At the PBEsol level, BaMn<sub>2</sub>Ge<sub>2</sub> (1 0 1) [I4/mmm, #139] (3.8 Å slab) shows a surface energy of 1.24 J/m².
At the PET-OMat-S (machine-learned potential) level, ReGaSi (1 1 0) [P4/nmm, #129] (6.7 Å slab) shows a surface energy of 1.75 J/m².
According to r2SCAN, the (0001) surface of Mg4PdZn2 [R-3m] (21.6 Å film) has a surface energy of 0.78 J/m².
According to r2SCAN, the (110) surface of MgMnRhPt [F-43m] (6.5 Å film) (remark: doubtful: it includes the strain energy of another functional's geometry) has a surface energy of 1.77 J/m².
According to HSE06, CsLiCdO<sub>2</sub> (0 1 0) [P-1, #2] (16.9 Å slab) has a surface energy of 0.47 J/m².
At the r2SCAN level, MoPd<sub>8</sub> (1 1 0) [I4/mmm, #139] (11.6 Å slab) shows a surface energy of 1.59 J/m².
According to SOGGA, the (0001) surface of FeRh4Si2 [R-3m] (6.6 Å film) (remark: doubtful: it includes the strain energy of another functional's geometry) has a surface energy of 2.06 J/m².
According to PET-MAD-S 1.6 (machine-learned potential), ScTi<sub>4</sub>Rh<sub>5</sub> (1 0 1) [P4/mmm, #123] (11.7 Å slab) has a surface energy of 2.30 J/m².
At the LDA level, Nb<sub>5</sub>V (1 1 0) [C2/m, #12] (6.1 Å slab) (remark: doubtful: it includes the strain energy of another functional's geometry) shows a surface energy of 2.89 J/m².
According to PBEsol, the (100) surface of CdSbP [C2] (4.4 Å film) has a surface energy of 0.44 J/m².
At the r2SCAN level, Pt<sub>3</sub>Ag (11-20) [R-3m, #166] (8.3 Å slab) shows a surface energy of 1.94 J/m².
According to r2SCAN+rVV10, the (010) surface of TiNiCu2 [P21/m] (5.6 Å film) has a surface energy of 2.28 J/m².
According to HISS, the (110) surface of Co4NiAl5 [P4/mmm] (8.0 Å film) (remark: doubtful: it includes the strain energy of another functional's geometry) has a surface energy of 2.42 J/m².
According to HSE06, the (001) surface of Ti2Te [I4/mmm] (13.1 Å film) (remark: doubtful: it includes the strain energy of another functional's geometry) has a surface energy of 2.36 J/m².
According to HSE06, ScSeS (1 0 0) [P-1, #2] (7.4 Å slab) has a surface energy of 0.66 J/m².
At the PBEsol level, the (010) surface of Ga2NP [Cm] (7.0 Å film) shows a surface energy of 0.68 J/m².
According to r2SCAN, BaAu<sub>3</sub>Si (1 0 0) [I4mm, #107] (4.7 Å slab) has a surface energy of 0.72 J/m².
According to r2SCAN, the (010) surface of CdSnZnO3 [P21/m] (8.8 Å film) has a surface energy of 0.61 J/m².
At the PET-OMAD-S (machine-learned potential) level, the (0001) surface of Ir2Rh [P-3m1] (19.8 Å film) shows a surface energy of 2.59 J/m².
At the vdW-DF-cx level, Nb<sub>2</sub>CuZn<sub>3</sub> (10-10) [P6<sub>3</sub>/mmc, #194] (13.0 Å slab) (remark: doubtful: it includes the strain energy of another functional's geometry) shows a surface energy of 2.39 J/m².
At the WC level, AlGaN<sub>2</sub> (11-20) [P3m1, #156] (7.9 Å slab) (remark: doubtful: it includes the strain energy of another functional's geometry) shows a surface energy of 2.27 J/m².
At the MACE-MPA-0 (machine-learned potential) level, BaIrPdO<sub>6</sub> (11-20) [P312, #149] (7.8 Å slab) shows a surface energy of 0.80 J/m².
According to HSE06, the (11-20) surface plane of tantalum digermanide (TaGe<sub>2</sub>) [P6<sub>2</sub>22, #180] (4.1 Å slab) (remark: doubtful: it includes the strain energy of another functional's geometry) has a surface energy of 1.54 J/m².
According to HSEsol, Fe<sub>4</sub>Co (0 0 1) [Fmmm, #69] (9.9 Å slab) (remark: doubtful: it includes the strain energy of another functional's geometry) has a surface energy of 2.54 J/m².
At the r2SCAN level, Y<sub>8</sub>IrZn<sub>2</sub> (1 1 0) [C2/m, #12] (9.6 Å slab) shows a surface energy of 1.07 J/m².
At the r2SCAN level, the (010) surface of RbLiCdS2 [C2/m] (8.4 Å film) shows a surface energy of 0.44 J/m².
At the r2SCAN level, Ti<sub>2</sub>Cr (1 0 1) [I4/mmm, #139] (8.7 Å slab) shows a surface energy of 2.52 J/m².
At the HSE06 level, Au<sub>2</sub>Cu<sub>2</sub>Sn<sub>3</sub>Bi (11-20) [P3m1, #156] (8.6 Å slab) (remark: doubtful: it includes the strain energy of another functional's geometry) shows a surface energy of 0.68 J/m².
At the PBEsol level, LaOH (11-20) [R-3m, #166] (10.0 Å slab) shows a surface energy of 0.88 J/m².
At the LDA level, BaInTeO<sub>6</sub> (11-20) [P312, #149] (8.2 Å slab) (remark: doubtful: it includes the strain energy of another functional's geometry) shows a surface energy of 1.11 J/m².
At the MEAM (force field) level, Co<sub>2</sub>Ni (1 0 0) [I4/mmm, #139] (3.7 Å slab) shows a surface energy of 2.05 J/m².
At the HSE06 level, the (101) surface of MoSi2-type Ti2Pd [I4/mmm] (11.8 Å film) (remark: doubtful: it includes the strain energy of another functional's geometry) shows a surface energy of 2.24 J/m².